CuAlCr$_{4}$S$_{8}$ [I-4m2, no. 119], neutral Cr vacancy, 28-atom host supercell, chemical potentials taken from the elemental phases; PET-OMat-S (machine-learned potential); formation energy: 3.21 eV